Within r2SCAN+D3(BJ), Hf2Ti2SSe7 [P3m1] (+1% biaxial strain in the (0001) plane) is found to have a min. optical phonon freq. at Γ (imag. as negative) of 16.49 cm-1. Within r²SCAN, BiCaTe₃ [C2/m] is found to have a min. optical phonon freq. at Γ (imag. as negative) of 30.18 cm-1. Ti2GeAsTe2 [P-4m2] was studied in HSE06+D3(BJ), where its min. optical phonon freq. at Γ (imag. as negative) equals 85.03 cm-1. Within PBEsol, SrLaZnNbO6 [P1] (on the lattice of BaLaZnNbO6) is found to have a min. optical phonon freq. at Γ (imag. as negative) of 51.02 cm-1. Within PET-OMAD-S (machine-learned potential), Sn₂Te₅Zn₃ [C2/m] is found to have a min. optical phonon freq. at Γ (imag. as negative) of -60.98 cm-1. Within N12, FeAsTe [P21/c] is found to have a min. optical phonon freq. at Γ (imag. as negative) of 99.33 cm-1. Within HSE06+D3(BJ), 2H-niobium disulfide (+3% uniaxial strain parallel to [11-20]) is found to have a min. optical phonon freq. at Γ (imag. as negative) of 44.18 cm-1. Se₇Y₄Zn [Cm] was studied in PBEsol, where its min. optical phonon freq. at Γ (imag. as negative) equals 34.80 cm-1.